When AgCuRh$_2$O$_4$ (space group P$\bar{3}$m1, #164) is calculated with r²SCAN+U, the computed E$_g$ (direct) is 0.86 eV.

We ran HSE06 on BaMgAsH (space group P4/nmm) and found that its computed E$_g$ (direct) is 2.10 eV.